Computed values

[r2SCAN+rVV10] shorted MIM capacitor with a wurtzite Al₀.₆₇Sc₀.₃₃N(0001) dielectric and Mo(110) electrodes, 8 cation planes thick, ordered alloy with zigzag chains of the rarer cation, bcc Mo strained to fit the film, abrupt single-domain model, with 1 N removed and 1 O added for each outermost cation at its top interface, polarized away from the top interface, at the interface that the polarization points away from (remark: not checked against measurements): number of contacts per unit area between film Al and electrode Mo atoms = 8.4 per nm², minimum Al(film)–Mo(electrode) interatomic distance d_min = 3.05 Å, mean contact distance d(Al_film–Mo_electrode) = 3.16 Å